Simulation summary

Within PBEsol, the (0001) surface of Fe2S3 (R-3c) (9.1 Å film) (remark: doubtful) is found to have an electronic density of states near the Fermi level (within about 0.2 eV) of 1.173 states/eV per atom. The (100) face of lautite (CuAsS) (22.5 Å film) was studied in LDA, where its electronic density of states near the Fermi level (within about 0.2 eV) equals 0.042 states/eV per atom. Within LDA, the tetragonal PdSi (101) surface (P4/nmm) (11.3 Å film) (remark: doubtful) is found to have an electronic density of states near the Fermi level (within about 0.2 eV) of 0.373 states/eV per atom. Within r²SCAN+rVV10, a nanosheet of 3R-TaSe2 (2 layers) is found to have an electronic density of states near the Fermi level (within about 0.2 eV) of 0.754 states/eV per atom. the alpha-Sn (001) surface (Fd-3m) (16.3 Å film, hydrogen-capped) was studied in PBE, where its electronic density of states near the Fermi level (within about 0.2 eV) equals 0.021 states/eV per atom. Within PBE, the cubic V2HfSi (110) surface (Fm-3m) (4.3 Å film) (remark: doubtful) is found to have an electronic density of states near the Fermi level (within about 0.2 eV) of 1.088 states/eV per atom. orthorhombic HfTiVN3 (Imm2) was studied in PBE, where its electronic density of states near the Fermi level (within about 0.2 eV) equals 0.518 states/eV per atom, its DOS spin polarization near EF equals 15.33 % and its largest on-site spin moment equals 1.075 μB. A thin (010)-oriented layer of CaSb2 (about 9 Å thick, with Eu for the outermost Ca) was studied in r2SCAN, where its electronic density of states near the Fermi level (within about 0.2 eV) equals 0.565 states/eV per atom, its DOS spin polarization near EF equals 23.00 % and its largest on-site spin moment equals 6.824 μB.